- Ge1 Se4 Zn2 in I-42m, tetragonal: DD-RSH-CAM with spin-orbit coupling calculated E_gap 2.9 eV
- BaCuSiTe3 in Pc: an optimally tuned hybrid with spin-orbit coupling calculated E_gap 2.5 eV [measured: BaCuSiTe3 (monoclinic): band gap 1.65 eV]
- tetragonal scheelite bismuth orthovanadate: HSE06 hybrid DFT calculated E_gap 3.2 eV
- As1 P3 Sn2 Zn2 in C2, monoclinic: G0W0 with spin-orbit coupling calculated E_gap 1.4 eV
- Al6 Gd2 Pt1 Si4 in R-3m, rhombohedral: r2SCAN meta-GGA calculated E_gap 0.0 eV
- rock-salt lead polonide: HSE06 hybrid DFT (remark: without spin-orbit coupling) calculated E_gap 0.7 eV
- Na3Sr2SbO6 in Fddd: PBE0 calculated E_gap 4.8 eV
- Hf1 Se6 Zr2 in P-3m1, trigonal: r2SCAN+rVV10 calculated E_gap 0.6 eV